At the r²SCAN level, NiSi3 (space group P21/m) shows a zz component of the Ni electric-field-gradient tensor in its principal axis system of 0.56 ×10²¹ V/m², a Ni-site field-gradient asymmetry parameter of 0.62, a magnitude of the Ni quadrupole coupling constant of 2.18 MHz and a highest nuclear quadrupole resonance frequency of nickel of 1.16 MHz.